V_O with 2 added H near the a-Al2O3/a-In3GaZn2O8 interface, 0.4 Å into the a-Al2O3 from interface 1 | HISS (remark: one site in one model; a lower structure may be missing; the passivant doesn't stay bonded at the defect; not checked against measurements) | E_bind(2 H) referenced to free atoms, positive for binding, at EF = EV of a-In3GaZn2O8 10.84 eV | Eb relative to 2 free H atoms (positive if bound), EF at midgap of a-In3GaZn2O8 7.65 eV | binding energy of 2 H relative to free atoms (positive = bound), with the Fermi level at the conduction band minimum of amorphous In3GaZn2O8 4.46 eV
V_O with 2 added H near the a-SiO2/a-InGaZnO4 interface, 0.3 Å into the a-SiO2 from interface 1 | HISS (remark: one site in one model; a nearby site is lower; a lower state of another sort isn't counted; the passivant doesn't stay bonded at the defect; its depth differs with its charge; not checked against measurements) | E_bind(2 H) referenced to free atoms, positive for binding, at EF = EV of a-InGaZnO4 10.59 eV | Eb relative to 2 free H atoms (positive if bound), EF at midgap of a-InGaZnO4 7.04 eV
V_O with 2 added H near the a-HfO2/a-SiO2 interface, 0.3 Å into the a-HfO2 from interface 1 | hybrid DFT (HSE06) (remark: one site in one model; not checked against measurements) | −ΔE for the capture of 2 free H atoms, with q = +1 before and after capture 4.12 eV | −ΔE for the capture of 2 free H atoms, with q = 0 before and after capture 5.06 eV | binding energy of 2 H relative to free atoms (positive = bound), with the Fermi level at the conduction band minimum of amorphous HfO2 7.23 eV
missing gallium atom with 2 added H near the interface of amorphous HfO2 on amorphous InGa3Zn2O8, 3.0 Å into the a-InGa3Zn2O8 from interface 1 | HISS (remark: one site in one model; includes a wider rearrangement of the stack; not checked against measurements) | −ΔE for the capture of 2 free H atoms, with q = 0 before and after capture 7.34 eV | −ΔE for the capture of 2 free H atoms, with q = -1 before and after capture 8.96 eV | binding energy of 2 H relative to free atoms (positive = bound), with the Fermi level at the conduction band minimum of amorphous InGa3Zn2O8 6.51 eV
V_O with 2 added H near the a-Al2O3/a-InGaZnO4 interface, 2.0 Å into the a-Al2O3 from interface 2 | HISS (remark: one site in one model; a lower structure may be missing; not checked against measurements) | −ΔE for the capture of 2 free H atoms, with q = +2 before and after capture 4.83 eV | binding energy of 2 H relative to free atoms (positive = bound), with the Fermi level at the conduction band minimum of amorphous InGaZnO4 4.83 eV
V_O with 2 added H near the a-Al2O3/a-InGaZn4O7 interface, 0.2 Å into the a-InGaZn4O7 from interface 2 | hybrid DFT (HSE06) (remark: one site in one model; includes a wider rearrangement of the stack; not checked against measurements) | −ΔE for the capture of 2 free H atoms, with q = +1 before and after capture 4.61 eV | −ΔE for the capture of 2 free H atoms, with q = 0 before and after capture 4.62 eV | binding energy of 2 H relative to free atoms (positive = bound), with the Fermi level at the conduction band minimum of amorphous InGaZn4O7 5.69 eV
an O vacancy with added 2 H near the interface of amorphous Al2O3 on amorphous InGa3Zn2O8, 2.6 Å into the amorphous InGa3Zn2O8 from interface 1 | DFT (r2SCAN) (remark: one site in one model; includes a wider rearrangement of the stack; a lower structure may be missing; not checked against measurements) | −ΔE for the capture of 2 free H atoms, with q = +2 before and after capture 5.68 eV | binding energy of 2 H relative to free atoms (positive = bound), with the Fermi level at the conduction band minimum of amorphous InGa3Zn2O8 5.68 eV
V_O with 2 added H near the a-Al2O3/a-SiO2 interface, 2.1 Å into the a-Al2O3 from interface 1 | HISS (remark: one site in one model; not checked against measurements) | −ΔE for the capture of 2 free H atoms, with q = +1 before and after capture 4.01 eV | −ΔE for the capture of 2 free H atoms, with q = 0 before and after capture 5.92 eV | binding energy of 2 H relative to free atoms (positive = bound), with the Fermi level at the conduction band minimum of amorphous Al2O3 5.92 eV